Calculated properties

CCSD(T)//ωB97X-D3(BJ) gives the gas-phase electron-impact dissociative ionization SiCl(OH)2 + e⁻ → OH⁺ + SiCl(OH) + 2e⁻ (remark: not checked against measurements) a thermochemical threshold at 0 K of 16.35 eV.
PBE0-D3(BJ)//ωB97X-D3(BJ) gives the gas-phase dissociative electron attachment e⁻ + HfCl4(OMe2) → HfCl3(OMe2) + Cl⁻ (remark: not checked against measurements) a thermochemical threshold at 0 K of 1.54 eV.
ωB97M-V//ωB97X-D3(BJ) predicts that the gas-phase dissociative electron attachment e⁻ + IrMe(CO)4 → IrMe(CO)3⁻ + CO (remark: not checked against measurements) has a thermochemical threshold at 0 K of -0.35 eV.
ωB97M-V//ωB97X-D3(BJ) gives the gas-phase dissociative ionization e⁻ + MoO2Cl2(NHMe2) → MoOCl2(NHMe2)⁺ + O + 2 e⁻ (remark: not checked against measurements) a thermochemical threshold at 0 K of 12.61 eV.